Simulation summary

We ran PET-OMAD-S (machine-learned potential) on Si$_2$WGeO$_8$ [I$\bar{4}$2m] (remark: doubtful: it includes the strain energy of another functional's geometry) and found that its formation energy referenced to the P$\bar{4}$m2 phases of SiGeO$_4$ and SiWO$_4$ is 21.38 meV/atom.